DFT results

HSE06 on r2SCAN geometries predicts that an O atom (bonded to 2 In and 1 Ga; 3.79 Å from the defect) at an O vacancy (charge +2; the missing O was bonded to 2 In and 1 Zn; nearest metals In at 1.9 Å, In at 2.3 Å, Zn at 2.4 Å, Ga at 3.4 Å and Ga at 3.5 Å) in amorphous InGaZnO4 (remark: such values missed their lab check; a learned potential made the glass; includes a lasting rearrangement of the glass) has a C_Q(¹⁷O) of 6.46 MHz.
rev-vdW-DF2 gives the decomposition CH2CHCH* → CH2CHC* + H* over Si-terminated PtSi(011), indexed with b < a < c a d_TS(C-H), breaking bond of 1.79 Å, a ν‡ (magnitude of the imaginary frequency, fixed slab) of 689 cm⁻¹, a q_ads(TS), net Bader charge of -1.24 e and a ZPE correction to E_a,fwd of -0.15 eV.
harmonic transition-state theory on rev-vdW-DF2 gives the reaction AlCl* + H* → Al* + HCl* on Ir(111) (remark: this method missed its lab check on barriers; no saddle was found on the path) a base-10 logarithm of the per-site forward rate constant in s⁻¹ at 200 °C and unit coverages of -9.0, a base-10 logarithm of the per-site forward rate constant in s⁻¹ at 300 °C and unit coverages of -4.9, a base-10 logarithm of the per-site forward rate constant in s⁻¹ at 400 °C and unit coverages of -2.0 and a log10 of the backward rate constant in site⁻¹ s⁻¹ at 300 °C and unit coverages of 13.1.
r2SCAN on HSE06 geometries gives the H interstitial next to an As-for-Si substitution in α-quartz silicon dioxide (P3221) (charge +1, spin 1/2, about C1 symmetry, nucleus: O with 1 H at 0.99 Å, 1 Si at 1.68 Å and 1 As at 2.20 Å, 2.2 Å from the atom with the most spin) (remark: this charge is never the stable one) a ¹⁷O NQCC of 6.24 MHz and a N↑ − N↓ in the atom's Voronoi cell of 0.181 electrons.
B2GP-PLYP-D3(BJ)//ωB97X-D3(BJ) predicts that the gas-phase dissociative ionization e⁻ + NHSiMe3 → (CH3)2SiNH⁺ + CH3 + 2 e⁻ (parent molecule: trimethylsilylaminyl radical) (remark: not checked against measurements) has an E_th (thermochemical, 0 K) of 9.97 eV.
LDA predicts that polar o-phase (Pca21) HfO2 containing uncompensated O vacancies at a site concentration of 1.56% ((111) film at -2% biaxial strain, Hf32O63 cell, single domain, axis 1 the long one and 3 along the polarization as counted from fluorite) (remark: not checked against measurements) has a stiffness coefficient C11 of 468 GPa, a stiffness coefficient C22 of 425 GPa, a stiffness coefficient C33 of 382 GPa, a stiffness coefficient C23 of 147 GPa, a stiffness coefficient C13 of 156 GPa and a stiffness coefficient C12 of 204 GPa.
CCSD(T)//ωB97X-D3(BJ) gives the gas-phase dissociation RuEt(CO) → Ru(CO) + C2H5 (remark: not checked against measurements) a bond dissociation energy at 0 K of 2.57 eV.
transition-state theory on rev-vdW-DF2//r2SCAN+rVV10 predicts that dicarbonyl(methylcyclopentadienyl)(nitrosyl)molybdenum adsorbed on a full inhibitor layer of (dimethylamino)trimethylsilane (bound by SiMe3(NMe2) → SiC5H14N* + ½ H2; 2.0 per nm²), less one molecule per cell, on clean (110) surface of tungsten (1.48 nm² cell, gas at 10 Pa) (remark: not checked against measurements; with estimated vibrations) has a log10(θ) at adsorption-desorption equilibrium for the intact molecule, 250 °C, reactions ignored of 0.0.
r2SCAN+rVV10 gives a C atom (in C2HF3O2; bonded to 2 O and C, and to Si of the surface) of reacted CF3COOH (inserted into a surface Si-Si bond) on Si(100)-(2×1), with one H on each dimer atom (coverage 0.85 per nm²) (remark: other products may be lower) a d_min(C–O) of 1.40 Å, a largest bonded C–O distance of 1.41 Å, a C–C bond length of 1.54 Å, a r(C_ads–Si_surf) of 1.97 Å and a height above the topmost non-hydrogen atom of the adsorbate-free surface of 1.5 Å.
PBEsol + defect scattering theory predicts that an In-for-Al substitution in Al3Sc (scandium trialuminide) (Pm-3m) (remark: not checked against measurements) has a specific residual resistivity (dilute limit) of 0.688 μΩ cm per at.%.
r2SCAN gives an O vacancy in m-hafnium dioxide (charge 0, on the O site with 4 Hf at 2.14 to 2.25 Å) (remark: such values missed their lab check) an O 1s E_B(defective) − E_B(pristine) in the initial-state picture for an atom 3.3 Å from the defect centre of -0.01 eV, an initial-state O 1s core-level binding energy shift relative to the pristine crystal, averaged over 2 atoms at 3.6 Å from the defect center (lower value of 2 inequivalent site types at that distance) of -0.04 eV and an O 1s BE shift vs. defect-free bulk in the initial-state approximation (single atom 3.6 Å from the defect centre, higher-valued of 2 environments at this distance) of 0.02 eV.
r2SCAN predicts that RuAl (ruthenium monoaluminide) (Pm-3m) (in shear on (110) along [001], other stresses relaxed) has a small-strain shear modulus of 134 GPa.